First-principles data

a substitutional fluorine impurity (F_O) in an amorphous oxide of In and Ga in the atomic ratio 3:1 (on a threefold O site with Ga (1.84, 1.88 Å) and In (2.18 Å) neighbors in the defect-free host, Fermi energy at the conduction band edge, with respect to ½F2 and ½O2) was studied in HSE06 (remark: a learned potential made the glass; not checked against measurements; one site in one model), where its E^f (q = +1) equals -0.48 eV. Within HSE06 (relaxed in HSE06), O interstitial in an amorphous In-Zn mixed oxide (In:Zn = 1:3 by moles of metal) (at a site where it rests at charge 0 as a peroxide ion, with O bonded to Zn at 1.94 Å, Zn at 2.08 Å, Zn at 2.15 Å, and O bonded to Zn at 1.99 Å, Zn at 2.14 Å, Zn at 2.29 Å, Fermi level at the conduction band minimum, against ½O2) (remark: a learned potential made the glass; not checked against measurements, and a related check on crystals missed; one site in one model) is found to have an E^f (q = 0) of 0.79 eV.